First-principles data

Compound  Symmetry  Case  Functional  Remark  Result
Hf2PdCu(110) slab  P4/mmm  6.9 Å thick  HSE  -  vacuum work function 3.95 eV
WVS2Se2  P1  substitutional As on the S site (site 4 of 4), 1/8 substitution  r2SCAN+D3(BJ)  -  lattice parameter along the a axis 3.241 Å; b-axis lattice constant 5.626 Å; lattice parameter c 12.80 Å; average distance from the dopant site to its 3 nearest neighbors 2.521 Å; volume change per atom 0.466 %
La2GeS5(100) slab  Pbam  3.9 Å thick  HSE06+BSE  doubtful  binding energy of the first direct exciton 1.057 eV; E_X (lowest bright state) 0.752 eV
Ga3Al2P4Sb(010) slab  Imm2  4.0 Å thick  r2SCAN+rVV10  -  specific surface energy 0.78 J/m²